Q: What does r²SCAN give for an Al-on-Ge substitution (Al_Ge) (5-fold site) in Ni2ZrGe2 in P4/nmm, No. 129 (1 out of 16)?
A: The energy of substitution is 0.44 eV.

Q: What does mBEEF give for Cr substituting for Bi in rhombohedral BiFeO3 in R3c (1 in 8) (remark: doubtful: it includes the strain energy of another functional's geometry)?
A: The energy of substitution is -1.49 eV.

Q: What does LDA give for an Ag-on-Mg substitution (Ag_Mg) in hexagonal MgB2 (1 out of 24) (remark: doubtful: it includes the strain energy of another functional's geometry)?
A: The energy of substitution is 1.74 eV.

Task: estimate the LDA result for Tl substituting for Al (5-fold site) in CaZn2Al2 in Cmme (1 in 12) (remark: doubtful: it includes the strain energy of another functional's geometry).
Answer: energy of substitution 0.31 eV

Task: estimate the r²SCAN result for a Ca-on-Sr substitution (Ca_Sr) in Sr2FeAuO6 in R-3, No. 148 (1 out of 6) (remark: not the ground state).
Answer: energy of substitution 0.12 eV

Q: What does r²SCAN give for a Nb-on-Ta substitution (Nb_Ta) (site 2 of 3) in TiTa3Mo4 in P4/mmm, No. 123 (1 out of 12)?
A: The energy of substitution is 0.10 eV.

Q: What does PBEsol give for Ta substituting for Mo in scheelite-type SrMoO4 in I41/a (1 in 4)?
A: The energy of substitution is 0.23 eV.

Q: What does r2SCAN+rVV10+SOC give for Ge substituting for Ga in Ti3Pt2Ga in P4/mmm (1 in 4) (remark: doubtful: it includes the strain energy of another functional's geometry)?
A: The energy of substitution is -0.03 eV.

Task: estimate the HSE06 result for a Ca-on-Mg substitution (Ca_Mg) in MgLa2Cu4Si3 in P-4m2, No. 115 (1 out of 4).
Answer: energy of substitution 0.78 eV

Q: What does optB88-vdW give for a La-on-Hf substitution (La_Hf) in HfCl2Br2 in P2/c, No. 13 (1 out of 6) (remark: doubtful: it includes the strain energy of another functional's geometry)?
A: The energy of substitution is 0.45 eV.

Task: estimate the MACE-MPA-0 (machine-learned potential) result for a Ca-on-Cd substitution (Ca_Cd) in monoclinic Cs2CdI4 in P2_1/m, No. 11 (1 out of 4) (remark: doubtful: it relaxed to a cell whose proportions differ from the given one's by over 8%).
Answer: energy of substitution -2.50 eV

Q: What does rVV10 give for Pb substituting for Nb (site 1 of 2) in NbS3-I in P-1 (1 in 8)?
A: The energy of substitution is 2.96 eV.